compound, space group, system, theory, remark, result
gas-phase reaction Ti(NHMe)(NMe2)3 → TiH(NMe2)3 + HN=CH2, -, -, transition-state theory on ωB97M(2)//PBE0-D3(BJ), not checked against measurements, "common logarithm of the unimolecular rate coefficient in the high-pressure limit (s⁻¹), 200 °C -10.3; common logarithm of the unimolecular rate coefficient in the high-pressure limit (s⁻¹), 300 °C -6.2; common logarithm of the unimolecular rate coefficient in the high-pressure limit (s⁻¹), 400 °C -3.4"
"Br atom transfer from adsorbed SiBrI3 to the Si-terminated (112) surface of tetragonal WSi2, leaving SiI3*", -, -, harmonic transition-state theory on rev-vdW-DF2, "this method missed its lab check on barriers; the barrier may be far too high, as the path may not begin at the reactant's lowest pose; the saddle is mainly another motion than the bond's breaking; further bonds break past the saddle", log10 of the backward rate constant in site⁻¹ s⁻¹ at 300 °C and unit coverages 1.7; log10 of the reaction probability per incident gas molecule at 300 °C 0.0
gaseous RuOCl2⁻, -, "doublet, anion of: dichlorooxoruthenium", B2GP-PLYP-D3(BJ)//ωB97X-D3(BJ), -, ΔE_elec (quartet − doublet) 0.26 eV
CH3F adsorbed on N-terminated ε-TaN(10-11), -, -, r²SCAN+rVV10//rev-vdW-DF2, the same calculation in rev-vdW-DF2 missed its lab check on binding energies, "ΔG of adsorption at 200 °C and a pressure of 10 Pa, harmonic adsorbate model 0.13 eV; ΔG of adsorption at 300 °C and a pressure of 10 Pa, harmonic adsorbate model 0.35 eV; ΔG of adsorption at 400 °C and a pressure of 10 Pa, harmonic adsorbate model 0.56 eV"
gas-phase ion-pair formation e⁻ + SiMeBr → SiMe⁺ + Br⁻ + e⁻, -, -, CCSD(T)//ωB97X-D3(BJ), not checked against measurements, thermodynamic threshold (T = 0 K) 7.56 eV
melt-quenched amorphous InGaZnO4 (quench rate 270 K/ps), -, "O atom (neighbours Zn at 1.89 Å (which has 4 O), Zn at 2.00 Å (4 O), Zn at 2.02 Å (4 O), In at 2.23 Å (6 O)), defect-free, quenched sample 1, 1 eV broadening, energy scale calibrated to ZnO's measured peak", r²SCAN with half a core hole, not checked against measurements; a learned potential made the glass, "σ_peak (O K-edge absorption, 1st of 3 peaks) 1.22 Mb; σ_peak (O K-edge, 2nd of 3 peaks) 0.90 Mb; O K-edge absorption cross section at the 3rd of 3 peaks 0.43 Mb"
(101)-oriented alpha-cristobalite SiO2 with 4.9 Q3 Si-OH surface sites per nm², -, "band of the symmetric N-H stretch of NH2 bonded to Hf and N (one mode per cell) at the reacting site after the step O-HfCl3* + N2H4 → O-HfCl2(NHNH2)* + HCl (earlier: HfCl4 binds at O-H and loses Cl as HCl), 1.6 nm² cell", DFT (PBEsol), the product may have lower forms, mean bond distance of the stretching bonds 1.026 Å
pseudomorphic aluminum on a bare MgO (100) surface, -, 3 monolayers, r²SCAN+rVV10, -, "work function 4.40 eV; shortest bond from the contact layer to a substrate O atom 2.26 Å; mean Bader charge per first-layer atom -0.09 e; abs(μ_spin) per atom (Hirshfeld, top layer) 0.00 μB"
"Cl(ads) on CoSi2(110), Co/Si-terminated", -, -, detailed balance with unit sticking on optB88-vdW//rev-vdW-DF2, the same calculation in rev-vdW-DF2 missed its lab check on binding energies, log10(k_des/s⁻¹) at 200 °C -20.8; log10(k_des/s⁻¹) at 300 °C -14.7; log10(k_des/s⁻¹) at 400 °C -10.4
adsorbate-free Ir(111), -, "Cl atom (bonded to 3 Ir of the surface; one of 2 alike) of the adsorbed product of the step MoO2Cl* → MoO2* + Cl* (earlier: MoO2Cl2 dissociates at its bond to Cl), coverage 0.98 per nm²", r²SCAN on r²SCAN+rVV10 geometries, the product may have lower forms, "ground-state q_Bader(Cl) -0.34 e; Bader atomic charge q(Cl) in the core-hole final state, hole charge counted 0.02 e; increase in the adsorbate's Bader electron population with the core hole (an overestimate of the charge transfer) 0.68"
isolated slab of 4 cation layers cleaved from bulk rutile TiO2 (P42/mnm) along the (110) plane, -, "2×1 cell, with 2 × (O replaced by NH) on each face per 38 Å² cell", one-shot HSE06 on r²SCAN+rVV10 orbitals and geometries, not checked against measurements; sensitive to the arrangement of H; one-shot gaps come out too wide in this compound; the k-mesh can miss a band edge, average electron affinity (EA) of the top and bottom surfaces 2.73 eV; calculated electronic band gap (counting any surface states) 3.67 eV
CH2CCHCCH(ads) → CH2CCH(ads) + CHC(ads) on Mo(111), -, -, optB88-vdW//rev-vdW-DF2, not checked against measurements, reaction energy for separately adsorbed reactants and products -0.88 eV
an isolated pair of neutral Rh and Hf atoms, -, lowest electronic state found, scalar-relativistic r²SCAN, -, E(HOMO) at a distance of 1.4 Å -3.40 eV; E(HOMO) at a distance of 1.5 Å -3.41 eV; E(HOMO) at a distance of 1.6 Å -3.43 eV; E(HOMO) at a distance of 1.8 Å -3.48 eV; E(HOMO) at a distance of 2 Å -3.58 eV
bare TiN(100), -, "ordered monolayer of the alkyne C10H18 (R-C≡CH → RCC* + ½ H2, R = octyl), 3.2 molecules per nm², 2 per cell", BEEF-vdW on rev-vdW-DF2 geometries, this kind of calculation missed its lab check; such changes were mostly too negative, coating-induced work function change 0.90 eV
α-Al2O3, R-3c, "Si on O's site, charge +4, Si relaxed off the site, like an interstitial beside a vacancy", r2SCAN meta-GGA, -, Si displacement from the ideal lattice site 1.17 Å
antimony-doped 4H-SiC (P6_3mc) with [Sb_Si] = 3.8×10²⁰ cm⁻³ (0.781% of that sublattice), -, "periodic array of neutral dopants, site beside 4 C (hexagonal), at the undoped r2SCAN lattice, site symmetry 3m, no spin-orbit coupling", LAK on r²SCAN geometries, "not checked against measurements; another form is close in energy, and other methods may prefer it", "scattering potential of the dopant for conduction electrons (product of cell volume and r.m.s. matrix element, wave vector change 1.18 Å⁻¹, 0.00 eV from the band edge) 6 eV Å³"
gas-phase reaction cod → cyclo[CH2CHCHCH2CHCHCHCH] + H2, -, "cod: 1,5-cyclooctadiene", optB88-vdW//PBE0-D3(BJ), the same calculation in ωB97M-V missed its lab check on main-group barriers, ΔH‡_298 (single step) 235.8 kJ mol⁻¹
B in place of one Ti atom 1.0 Å below the Si-terminated C54-TiSi2(111) surface, -, "axes a < b < c, B relaxes off the site", r²SCAN+rVV10 on rescaled rev-vdW-DF2 geometries, the same calculation in rev-vdW-DF2 missed its lab check on pure metals; the clean surface is partly reconstructed; a host atom moved far off its site, "E_subst for B replacing Ti, with μ(B) = E(BH3, gas) − (3/2)E(H2, gas) and μ(Ti) = E(solid Ti) per atom 2.25 eV"
V_O near the interface of orthorhombic Hf0.5Zr0.5O2 with its (100) face on amorphous SiO2, -, "5.8 Å into the amorphous SiO2 from interface 2, at a site bonded to 2 Si", HSE06 hybrid DFT, one site in one model; this method missed its lab check, "A_iso(29Si) of the atom with the highest spin population, q = +1 -320.0 MHz"
B1 MgO, -, "H in an interstitial position, charge 0, spin 1/2, about Td symmetry, nucleus: Mg with 1 H at 1.87 Å and 6 O at 2.08 to 2.19 Å, 1.87 Å from the atom with the most spin, mean of 4 alike", DD-PBE0 on HSE06 geometries, this charge is never the stable one, e²qQ/h for ²⁵Mg -1.14 MHz; Voronoi atomic spin population ρ -0.002 electrons
the gas-phase dissociative ionization e⁻ + WSF → WS⁺ + F + 2 e⁻, -, -, B2GP-PLYP-D3(BJ)//ωB97X-D3(BJ), not checked against measurements; spin-contaminated, thermodynamic threshold (T = 0 K) 13.47 eV
C vacancy with N in place of Si beside it near the interface of SiO2 on the polar faces of 4H-SiC, -, "3.8 Å into the 4H-SiC from interface 1, the Si face, (0001), of 4H-SiC against SiO2", r2SCAN meta-GGA, one site in one model; shallow levels aren't counted; the defect moves or rebonds away from this site; includes a wider rearrangement of the stack; a broken-symmetry spin state, favoured charge state with the Fermi energy at the 4H-SiC VBM 0.00 e; defect charge state with the Fermi level at the conduction band edge of 4H-SiC -3 e
V_O near the Si4O5N2/Si(001) interface, -, "1.9 Å into the amorphous Si4O5N2 from interface 1, total charge 0, reaction: Si-Si + H2 → Si-H + H-Si", RPBE, one path at one site in one model; not checked against measurements, forward activation energy 1.72 eV; reverse barrier 2.06 eV; energy change of the reaction (products minus reactants) -0.34 eV
"aqueous conversion of [Cu(CH3S)(H2O)4]⁺ (square pyramidal, doublet, ligand bound by 1 thiol S) to [Cu(CH3S)(H2O)5]⁺ (octahedral, doublet, ligand bound by 1 thiol S)", -, "balanced by liquid water; ligand, in any protonation state: methanethiolate", r²SCAN-D4/SMD//B3LYP-D4 with no outer waters, not checked against measurements, standard ΔG at 25 °C 4.9 kJ mol⁻¹
monoclinic HfO2, -, "N substitutional on O, on the O site with 3 Hf neighbours at a mean 2.08 Å, net spin 1 μB at charge +2 and 0 μB at charge +1, in a metastable form at charge +1", DD-r²SCAN, it has rearranged away from the named sites; one charge is never the lowest (negative U); such values missed their lab check, "vertical transition energy for radiative electron capture, initial charge state +2 2.63 eV; optical ionization energy (vertical) for electron detrapping from charge +1 5.75 eV"
4H-SiC, P63mc, "P on C's site next to interstitial N, in its lowest form at each charge", DD-r²SCAN, not checked against measurements, "V_rel (q = 0) 21.5 Å3; slope of the defect formation energy versus biaxial strain in the (001) plane (tensile positive) for charge state 0 -680 meV/%; dE_f/dε for uniaxial stress ∥ [100] (ε > 0 in tension, q = 0, min. over orientations) -356 meV/%; dE_f/dε for uniaxial stress ∥ [100] (ε > 0 in tension, q = 0, max. over orientations) -149 meV/%"
the reaction MoOI3* → MoI3* + O* on Si-terminated hexagonal MoSi2(10-11), -, -, RPBE//rev-vdW-DF2, this method puts whole depositions too far uphill; the surface itself rearranges, reaction energy for separately adsorbed reactants and products -0.35 eV
the gas-phase reaction Al(SiMe3)3 → Al(SiMe3)2 + SiMe3, -, -, a collision-limit estimate on ωB97M-V//PBE0-D3(BJ), not checked against measurements, common logarithm of an upper bound on the high-pressure-limit rate constant in s⁻¹ at 200 °C -12.1; common logarithm of an upper bound on the high-pressure-limit rate constant in s⁻¹ at 300 °C -6.6; common logarithm of an upper bound on the high-pressure-limit rate constant in s⁻¹ at 400 °C -2.8
reaction Me-amd* → CH3NC(CH3)NCH2* + H* on Al/Rh-terminated RhAl(110), -, "Me-amd: N,N'-dimethylacetamidinate", harmonic transition-state theory on RPBE//rev-vdW-DF2, -, "log10(k_1/s⁻¹), forward step, T = 200 °C 4.2; log10(k_1/s⁻¹), forward step, T = 300 °C 5.6; log10(k_1/s⁻¹), forward step, T = 400 °C 6.7; log10 of the backward rate constant in site⁻¹ s⁻¹ at 300 °C and unit coverages 6.0"
alpha-Ti, "P63/mmc, #194", substitutional Li dopant, r2SCAN meta-GGA, the same calculation in PBEsol missed its lab check, "defect relaxation volume -1.9 Å3; formation energy sensitivity to equibiaxial tensile strain in the (001) plane, ∂E_form/∂ε 18 meV/%; strain coefficient of the formation energy for uniaxial stress along [100], tension positive 6 meV/%"
amorphous MoO3 with 4.1 OH per nm² (a model of molybdenum's native oxide), -, "MoO2Cl2 adsorbed, 1.46 nm² cell, gas at 10 Pa", transition-state theory on optB88-vdW//r²SCAN+rVV10, not checked against measurements; one patch of a glass that a learned potential made, "log10 θ_eq of the intact molecule at 250 °C, neglecting reactions -5.3"
clean Ge(001)-(2×1) surface, -, "band of the rock of SiH2 bonded to Ge and Si (mixed with the rock of SiH3 bonded to Si; one mode per cell) at the reacting site after the step Si2H6(g) → Si2H5* + H* (at neighbouring atoms of two dimers in one row (bare Ge and bare Ge)), 2.6 nm² cell", r²SCAN+rVV10, "not checked against measurements; this method's intensities are noisy on Si and Ge, and weak ones by twofold or more; the product may have lower forms", out-of-plane IR intensity per cell 0.1 km/mol